Computed values

At the DFT (r2SCAN) level, manganese thiochromite (C2/m) shows a density of 3.83 g/cm³, an energy above competing phases of 49 meV/atom and a cohesive energy of 4.20 eV/atom.
According to r²SCAN+rVV10, Sr2ZrCl8 (P21/c) has a density of 2.90 g/cm³, an energy above competing phases of 51 meV/atom and a cohesive energy of 4.38 eV/atom.
According to DFT (r2SCAN), nitrate of soda (C2221) has a density of 2.18 g/cm³, an energy above competing phases of 64 meV/atom and a cohesive energy of 3.81 eV/atom. Experiment gives NaNO3 (R-3c) a cohesive energy of 1795.4 kJ/mol (298 K). Experiment gives NaNO3 (soda-niter, R-3c) a density of 2.261 g/cm³.
According to DFT (r2SCAN), EuZnIn (P63/mmc) has a density of 7.32 g/cm³, an energy above competing phases of 20 meV/atom, a cohesive energy of 2.48 eV/atom and a states at Fermi level of 0.76 per eV per atom.